Q: What does DFT (r2SCAN) give for CoNi3Cu4 (space group P4mm)?
A: The mean density of states in a window of roughly ±0.4 eV centred on EF is 0.648 states/eV per atom, the spin polarisation in the vicinity of the Fermi level is -53.19 % and the largest local spin magnetic moment μ_spin is 2.006 Bohr magnetons.

Q: What does DFT (PBEsol) give for a N-for-O substitution (3-fold site) in EuTaO4 (space group C2/c) (1 in 16)?
A: The mean density of states in a window of roughly ±0.4 eV centred on EF is 1.023 states/eV per atom, the spin polarisation in the vicinity of the Fermi level is 99.81 %, the M_tot per cell is 23 Bohr magnetons and the largest local spin magnetic moment μ_spin is 6.062 Bohr magnetons.

Task: estimate the r2SCAN+D3(BJ) result for neutral antisite Si on the In sublattice in Ca3CuIn3Si2 (space group P31m) (27-atom cell).
Answer: mean density of states in a window of roughly ±0.4 eV centred on EF 0.259 states/eV per atom

Task: estimate the mBEEF result for a neutral N interstitial in TaNb8 (space group I4/mmm) (27-atom cell) (remark: doubtful).
Answer: mean density of states in a window of roughly ±0.4 eV centred on EF 1.161 states/eV per atom

Q: What does hybrid DFT (HSE06) give for Zr4Rh3Co (space group Pm)?
A: The mean density of states in a window of roughly ±0.4 eV centred on EF is 0.454 states/eV per atom.

Q: What does HISS give for the neutral Se self-interstitial in Hf5S3Se5Te2 (space group P3m1) (45-atom cell)?
A: The mean density of states in a window of roughly ±0.4 eV centred on EF is 0.166 states/eV per atom.

Q: What does HISS give for an As-for-Ge substitution in Ni2Ge (space group P6_3/mmc) (1 in 12)?
A: The mean density of states in a window of roughly ±0.4 eV centred on EF is 0.354 states/eV per atom.

Task: estimate the OFR2 result for a Cd-for-Ga substitution in ScGaAl (space group P-6m2) (1 in 12) (remark: doubtful).
Answer: mean density of states in a window of roughly ±0.4 eV centred on EF 0.378 states/eV per atom

Q: What does r2SCAN+D3(BJ) give for a Zr-for-Hf substitution in Hf2Mo3Si (space group P6_3/mmc) (8.33% Zr)?
A: The mean density of states in a window of roughly ±0.4 eV centred on EF is 0.666 states/eV per atom.

Q: What does hybrid DFT (HSE06) give for a Ta-for-Hf substitution in CaY2HfAs4 (space group P2/m) (1 in 4)?
A: The mean density of states in a window of roughly ±0.4 eV centred on EF is 0.129 states/eV per atom.

Task: estimate the DFT (PBEsol) result for a Si-for-Al substitution (12-fold site) in IrCuAl2 (space group Cmme) (1 in 24).
Answer: mean density of states in a window of roughly ±0.4 eV centred on EF 0.142 states/eV per atom

Q: What does DFT (r2SCAN) give for a neutral vacancy on the Hf sublattice (next to 1 C and 3 N) in Hf2CN (space group R3m) (28-atom cell)?
A: The mean density of states in a window of roughly ±0.4 eV centred on EF is 0.222 states/eV per atom.